Calculated properties

Formula & Space group & Case & Method & Remark & Result \\
\hline
the reaction Ru(dmpd)2* → Ru(dmpd)* + dmpd* on Ru(10-15) precovered with 5.9 O per nm² & - & 1.69 nm² cell, dmpd: 2,4-dimethylpentadienyl & r²SCAN+rVV10//rev-vdW-DF2 & the same calculation in rev-vdW-DF2 missed its lab check on clean surfaces' barriers; the layer rearranges into a higher form than its reference, and a lower one may exist; the search may have missed a lower arrangement of the layer; only an estimate, as no saddle converged; it binds differently on the clean surface; DFT didn't follow the whole path; the clean surface's value is doubtful & transition-state destabilisation relative to the clean surface, both energies referenced to the gas (positive = less stable) 2.41 eV \\
gaseous SnCp & - & name: (cyclopentadienyl)tin & binary-encounter-Bethe (BEB) theory on G0W0 levels//ωB97X-D3(BJ) & not checked against measurements & total electron impact ionisation cross-section at 8 eV 0.808 Å²; total electron impact ionisation cross-section at 10 eV 1.95 Å²; total electron impact ionisation cross-section at 12 eV 3.37 Å²; total electron impact ionisation cross-section at 15 eV 5.69 Å²; total electron impact ionisation cross-section at 20 eV 9.46 Å²; total electron impact ionisation cross-section at 30 eV 14.3 Å² \\
Pca2₁ HfO2:N (3.12% anion-site substitution, 1.56% of O sites vacant for charge compensation) & - & (001) film, biaxial strain of 0%, Hf32O61N2 cell, uniform switching where the spacer layers take over the polar role and vice versa & LDA & not checked against measurements & energy barrier to polarisation reversal, ΔEb 72.2 meV per formula unit; end-point energy difference of the switching path (final minus initial) at fixed dopant arrangement 34.7 meV per formula unit; half the switched polarization along c 54.7 μC cm⁻² \\
amorphous InGaZnO4 (cooled at 3 K/ps) & - & Ga atom (bonded to 4 O and 1 H; to 4 O without the defect; 1.95 Å from the defect) at an O vacancy with one H 2.9 Å away (charge -1; as H on metal; the missing O was bonded to 3 In; the metals nearest to the vacant site are In at 1.9 Å, In at 1.9 Å, In at 2.0 Å, Zn at 2.9 Å and Ga at 3.5 Å) & HSE06 on r²SCAN geometries & such values missed their lab check; a learned potential made the glass; metals trap two of the electrons, and in HSE06 such forms are almost never as stable as charge +1; includes a lasting rearrangement of the glass & ⁷¹Ga QCC (C_Q) 6.4 MHz \\
an extra Rh atom in borosilicate glass with four B to 15 Si & - & charge +1, Fermi level at mid-gap, mean over cells' lowest sites & PBEsol on r²SCAN geometries & not checked against measurements; the glass is a bond-switching model & E_sol vs. bulk Rh 4.99 eV; E_sol (ref. free Rh atom) -1.69 eV \\
pentamolybdenum trisilicide & I4/mcm, no. 140 & added Mo atom, kick-out configuration on an Si site & LAK + defect scattering theory & not checked against measurements; less reliable, as a host atom has left its site & orientationally averaged specific residual resistivity (dilute limit) 117 μΩ cm per at.% \\
symmetrically dimerized bare diamond(100)(2×1) surface & - & Hf atom (bonded to 4 Cl, and to C of the surface) of intact adsorbed HfCl4, coverage = 0.99/nm2 & r²SCAN ΔSCF on r²SCAN+rVV10 geometries & its lab check passed, but had no case like this; a lower magnetic state wasn't used; its calibration, in a metal, may not carry over; less sure, as electrons probably drifted into a level that the hole pulls down; less sure for a transition metal in a compound & EB(Hf 4f7/2) (adsorbate-free surface E_vac = 0, calibrated to one experimental line) 22.53 eV \\
(2×1)-reconstructed Ge(100) surface with each dimer atom capped by one H & - & F atom (bonded to Ge of the surface; 0.1 Å above the adsorbate-free surface's top heavy atom) of reacted ClF3 (split into ClF (on H) and 2 × F (on Ge)), coverage = 0.78/nm2 & PBEsol ΔSCF on r²SCAN+rVV10 geometries & not checked against measurements; other products may be lower & core-level F 1s binding-energy shift relative to F bonded to Cl in gaseous ClF3, a mean over 3 such atoms -4.53 eV \\
titanium & P63/mmc, no. 194 & freestanding NW (wire axis ∥ [2-1-10], D = 0.87 nm), 10 atoms per unit cell & PBEsol on rescaled r²SCAN geometries & functionals differ widely on its moments & largest local magnetic moment on any atom 0.46 Bohr magnetons; minimum atomic magnetic moment m_min (negative when opposite to the largest moment) -0.46 Bohr magnetons; sum of local magnetic moments per 10-atom cell 0.01 Bohr magnetons \\
a free-standing (101) film of 6 cation layers cut from tetragonal (P42/nmc) Hf0.5Zr0.5O2 & - & indexed on a 3.6 × 3.6 × 5.2 Å cell, Hf and Zr in alternate planes, bare, doped with 2 Lu for Hf and 1 O vacancy per 45 Å² cell, dopants in the outermost cation layer & one-shot HSE06 on r²SCAN+rVV10 orbitals and geometries & not checked against measurements; the doped film is only metastable & solution energy of Lu taking up bixbyite Lu2O3 and giving off monoclinic HfO2 -0.583 eV per Lu \\
Al3Hf & I4/mmm, no. 139 & N–vacancy defect pair (N_{i}–V_{Al}), vacancy on the 4d Al site, in a hole beside the vacant site, D022 structure & GGA-PBEsol & not checked against measurements & relative formation energy of N (most stable site = 0) under extreme Al-rich conditions, at which a native defect forms at no energy cost 2.08 eV; relative formation energy of N (most stable site = 0) under extreme Hf-rich conditions, at which a native defect forms at no energy cost 1.34 eV; formation energy relative to the most stable N site, at the midpoint of the chemical potential range 1.71 eV \\
Sc/Cl co-substituted TiO2 (α-PbO2 type, 16 f.u., 1 Sc replacing Ti and 1 Cl replacing O) & - & minimum-energy configuration among those examined, symmetry P1, at zero applied stress & HSE06 on r²SCAN+rVV10 geometries & not checked against measurements; the α-PbO2-type cell's phonons weren't tested & theoretical bandgap energy 4.14 eV \\
a 4-layer stack of GaS in AbbA CaaC AccA CbbC stacking & - & sites lettered from the bottom, anions in capitals & HSE06 on r²SCAN+rVV10 geometries & not checked against measurements & VB edge position at Γ relative to E_vac on the upper side -6.280 eV; fraction of the VBM state localized on layer 1 from the bottom 14 %; fraction of the VBM state localized on layer 2 from the bottom 36 %; fraction of the VBM state localized on layer 3 from the bottom 36 %; fraction of the VBM state localized on layer 4 from the bottom 14 %; M-point conduction-band minimum (CBM) measured from the upper-surface vacuum level -3.732 eV \\
GaF3(01-12), fivefold site & - & ligand transfer F* + NbCl5 → Cl* + NbFCl4, which hands Cl to a top Ga atom (originally bonded to 5 F), 2.01 nm² slab cell & r²SCAN+rVV10 & not checked against measurements; the ligand ends on another atom & ΔE (most strongly bound state found → separated products) 1.95 eV \\
molybdenum disilicide & I4/mmm, no. 139 & Re substitutional on Mo & RPBE on r²SCAN geometries & not checked against measurements; may not be converged with the cell's size & defect formation energy of dissolved Re, chemical potentials fixed by bulk Re and bulk Mo 0.35 eV \\
tetragonal SrTiO3 & I4/mcm & Cu on Ti's site, net spin 2 μB at charge -1 and 1 μB at charge -2 & r²SCAN & depends on the cell's size; may include a distortion of the host itself; this method missed its lab check & (2-/-) thermodynamic transition level above the valence band edge 1.20 eV; (2-/-) thermodynamic transition level below the conduction band edge 1.11 eV \\